With RPBE//rev-vdW-DF2, we obtain for H adatom on Ir(211) precovered with 5.5 H atoms per nm² (slab area 1.09 × 10⁻¹⁴ cm² per cell) (remark: the same calculation in rev-vdW-DF2 missed its lab check on clean surfaces) a formation energy (against H2(g)) of -0.28 eV and a change in adsorption energy from the clean surface (positive if weaker) of 0.37 eV.